| Compound | Space group | System | Functional | Remark | Result | measured |
|---|---|---|---|---|---|---|
| Cu7SnS8 | F-43m | - | DFT-r2SCAN | - | crystallographic density Dx 4.67 g/cm³; formation energy with respect to competing phases 7 meV per atom; cohesion energy 3.74 eV/atom; electronic DOS g(EF) 0.75 per eV per atom | - |
| B1 Co1 O3 | P6322 | - | DFT-r2SCAN | - | ΔEf -1.79 eV/atom | - |
| ordered Cs0.5Na0.5SnSb | Pm | - | DFT-HSE06 | - | calculated Eg 0.82 eV | - |
| LiCoSiO4 | C2 | - | r2SCAN+U | - | calculated Eg 1.67 eV | - |
| Cd3 Cs2 Te4 | P42/mcm | - | DFT-HSE06 | - | calculated direct band gap 2.08 eV | Cd3 Cs2 Te4 (Ibam): band gap = 2.45 eV (single crystal, direct, undoped) |
| Ga1 Rb2 Te4 Tl1 | I-42m | temperature: 300 | DFT-r2SCAN | - | lattice contribution to the c-axis thermal conductivity at 300 K from Boltzmann transport theory at the r2SCAN level 1.31 W m-1 K-1 | - |
| rhombohedral Cr2S3 | R-3 | - | DFT-r2SCAN | the magnetic order is undecided | total magnetic moment per atom 0.00 Bohr magnetons per atom | - |
| As1 Sc4 Se3 | I4/mmm | - | DFT-r2SCAN | - | shear modulus G 52 GPa; E 130 GPa | - |
| NaAgSb2 | Pna21 | temperature: 900, bands: hse06, carriers: electrons, doping: 19 | phonons at Γ and the response to a field (r2SCAN) | - | low-frequency dielectric constant used as input to AMSET 17.1; effective POP energy 13 meV | - |
| F14 Kr1 Mg2 Ti2 | P-1 | - | DFT-r2SCAN | - | crystallographic density Dx 2.88 g/cm³; formation energy with respect to competing phases 24 meV per atom; cohesion energy 4.46 eV/atom | - |
| MgBe3Ge4S8Cl8 | Cc | - | DFT-r2SCAN | - | incompressibility 10 GPa | - |
| Be7Al2SiB2O15 | R3m | - | DFT-r2SCAN | - | incompressibility 196 GPa | - |